{"formula": "monoclinic ZrO2", "sg": "P21/c", "case": "Mg on Zr's site next to Ta on Zr's site, charge 0, spin 1/2, about C1 symmetry, nucleus: Zr with 7 O at 2.06 to 2.26 Å, 2.26 Å from the atom with the most spin", "xc": "HSE06", "remark": "this charge is never the stable one; the isotropic part lacks core polarization", "axial ⁹¹Zr hyperfine coupling b (A∥ = a + 2b) [MHz]": 0.45}
{"formula": "HfZrO4 (HZO)", "sg": "Pc", "case": "pair made of a W dopant on a Hf site and an Al dopant on a Zr site (WHf–AlZr), polar orthorhombic phase, Hf and Zr in alternate (001) planes, charge -1, spin 1, about C1 symmetry, nucleus: Zr with 7 O at 2.04 to 2.28 Å, 3.46 Å from the atom with the most spin", "xc": "PBEsol on HSE06 geometries", "remark": "hardly checked against measurements for such a metal; the isotropic part lacks core polarization", "axial ⁹¹Zr hyperfine coupling b (A∥ = a + 2b) [MHz]": -0.32}
{"formula": "zircon-type ZrSiO4", "case": "pair made of a vacancy on the O sublattice and a P dopant on a Si site (VO–PSi), charge 0, spin 1/2, about Cs symmetry, nucleus: Zr with 7 O at 2.15 to 2.29 Å, with the most spin", "xc": "r²SCAN on HSE06 geometries", "remark": "hardly checked against measurements for such a metal; the orbital term is left out, and may be large; the isotropic part lacks core polarization; in a test radical the isotropic part was over 25% off the all-electron value", "axial ⁹¹Zr hyperfine coupling b (A∥ = a + 2b) [MHz]": -13.5}